Simulation summary

Al3 As4 In2 P1 [I$\bar{4}$m2, No. 119] by DFT (PBEsol) -> hole effective mass (harmonic mean over directions) 0.165 m₀